Simulation summary

Q: What does PBEsol+D3(BJ) give for Al₂Se₂ClBr (space group No. 25)?
A: The frequency of the lowest Γ-point optical mode (negative values denote imaginary frequencies) is 56.97 cm-1.

Q: What does HSE06@PBE give for a sheet of ordered MoS₁.₅Se₀.₅ (remark: doubtful)?
A: The electron affinity is 3.40 eV.

Task: estimate the GGA-PBE result for MgCd₂ZnS₄ (space group No. 82).
Answer: elastic Debye temperature θ_D 271.1 K

Q: What does GGA-PBEsol give for GeZrCSn (space group Pmm2)?
A: The volumetric mass density is 5.963 g/cc, the avg. NN distance r_NN is 2.284 Å, the cell parameter a is 3.388 Å, the lattice constant b is 3.591 Å, the unit-cell edge length c is 6.743 Å and the average distance from the Zr site to its 2 nearest neighbors is 2.141 Å.

Q: What does DFT-LDA give for TmAgGe (space group No. 189) (ε_biax = -1.5% in the (0001) plane)?
A: The net magnetic moment μ is 0.49 Bohr magnetons per atom.

Q: What does PET-OMat-S (machine-learned potential) give for Ag₅CuSn₂ (space group No. 6) (-1% uniaxial strain parallel to [100])?
A: The atomic volume is 18.7 Å3/atom.

Task: estimate the PW91 result for a sheet of BN (+1.6% biaxial strain in its plane).
Answer: ionization energy 5.93 eV

Task: estimate the GGA-PBEsol result for CdCu₂O₃ (space group No. 156).
Answer: volumetric mass density 6.333 g/cc, avg. NN distance r_NN 1.987 Å, cell parameter a 3.269 Å, unit-cell edge length c 16.29 Å and average distance from the Cu site to its 4 nearest neighbors 1.953 Å